Simulation summary

crystal	symmetry	case	theory	remark	result	experiment
VW2Si3C6	P3m1	-	OFR2	-	density of states N(E) averaged over approximately E_F ± 0.4 eV 0.404 states/eV per atom	-
SnMgSeTe	P63mc	-	LDA	doubtful: it includes the strain energy of another functional's geometry	enthalpy of formation -0.58 eV atom⁻¹	-
Cs1 K1 N4 V2	F-43m, #216	-	AM05	doubtful: it includes the strain energy of another functional's geometry	enthalpy of formation -0.75 eV atom⁻¹	-
Al1 Au2 Hf4 In1	P4/nmm, #129	m/n superlattice, m = 2, n = 2	SOGGA	-	enthalpy of formation -0.41 eV atom⁻¹	-
As1 Cr4 P1	P4/nmm, #129	m/n superlattice, m = 2, n = 2	PBEsol	not the ground state	B_0 162 GPa	-
Ag4 Ba2 Ge1 Si1 Zn2	Pmn2_1, #31	m/n superlattice, m = 2, n = 2	HSEsol	-	theoretical E_gap 0.00 eV	-
Al1 Cu2 In1 S2 Se1 Te1	P1, #1	m/n superlattice, m = 1, n = 1	optB88-vdW	-	m_e* 0.11 m0	-
Nb1 Ni2	Fd-3m, #227	-	SevenNet-l3i5 (machine-learned potential)	-	V/N 13.0 Å3/atom	-
manganese selenide	P6_3/mmc, #194	-	RPA@PBEsol	not the ground state; doubtful: it includes the strain energy of another functional's geometry	enthalpy of formation -0.55 eV atom⁻¹	MnSe (α, Fm-3m): formation enthalpy = -171.5 kJ/mol (298.15 K)
InAl2GaP2Sb2	P1	-	EV93	-	hole conductivity effective mass (directional harmonic mean) 0.228 m0	-
Cu2 Sc1 Si2 Zr1	P2_1/m, #11	m/n superlattice, m = 1, n = 1	r²SCAN	-	enthalpy of formation -0.69 eV atom⁻¹	-
Pb2 Rh1	Cmce, #64	-	optPBE-vdW	doubtful: it includes the strain energy of another functional's geometry	enthalpy of formation -0.03 eV atom⁻¹	-
Fe2 Pd1 Pt1 Si2	P4mm, #99	-	WC	-	enthalpy of formation -0.49 eV atom⁻¹	-
Mn2Rh2Co2AlGa	P-4m2	2 + 2 superlattice	HSE06	-	theoretical E_gap 0.00 eV	-
Au1 Cu1 Rh2 Ta2	P4mm, #99	m/n superlattice, m = 1, n = 1	r²SCAN	-	enthalpy of formation -0.34 eV atom⁻¹	-
C1 Hf2 Zr2	P4mm, #99	m/n superlattice, m = 2, n = 2	PET-OMAD-S (machine-learned potential)	-	enthalpy of formation -0.32 eV atom⁻¹	-